r2SCAN molecular dynamics gives one impact of a neutral 25 eV Ar atom on H-terminated Si(111) (one H per surface Si atom) (0° incidence (along the normal), aimed 0.1 Å from the top Si atom, passing an H 1.5 Å above the top at 0.10 Å and an Si at the top at 0.10 Å, slab temperature 0 K, depths from the uppermost host atom, positive into the slab) (remark: one trajectory, not a mean) a kinetic energy of the target slab 1.2 fs into the simulation of 0.00 eV, a kinetic energy of the target slab 7.1 fs into the simulation of 0.00 eV, a kinetic energy of the target slab 13 fs into the simulation of 0.04 eV, a kinetic energy of the target slab 19 fs into the simulation of 0.45 eV, a kinetic energy of the target slab 22.3 fs into the simulation of 2.29 eV and a kinetic energy of the target slab 26.4 fs into the simulation of 9.26 eV.